| Crystal | Symmetry | Case | Method | Result |
|---|---|---|---|---|
| monoclinic SnCdCu2SSe3 | Cm | +1% uniaxial strain parallel to [010] | r2SCAN | lattice constant a 8.176 Å; b-axis length 8.265 Å; lattice parameter c 6.933 Å; mass density 5.483 g/cm3; average nearest-neighbor distance 2.399 Å; distance from copper to the closest atom in its first coordination shell 2.279 Å |
| trigonal Ca2GeSe3 | P-3m1 | - | r2SCAN | orientationally averaged effective hole mass (harmonic average) 0.669 m_0 |